Crystal  Symmetry  System  Theory  Remark  Result
TlI₂  P2₁/c, monoclinic  (1 1 5̄) surface  r2SCAN+rVV10  perhaps lowered by a distortion  surface energy 0.18 J/m2
SrAlSi  P-6m2  -  r2SCAN meta-GGA  -  ratio of the second-greatest to the greatest of the three principal plasma energies 1; share of sunlight that a flat surface absorbs 58 %; transmittance of daylight through a film 10 nm thick 42 %; plasmonic quality −ε1/ε2 at 800 nm 0.00; reflectance at 800 nm 32 %; contrast of the reflectance between polarisations at 800 nm 20 points
LaSn₃  R3̄m, rhombohedral  (101̄1) surface  DFT-LDA  -  surface energy 0.75 J/m2
SrLa₂Nb₂WO₁₂  I4₁/a, tetragonal  -  r2SCAN meta-GGA  -  volume 14.3 Å³/atom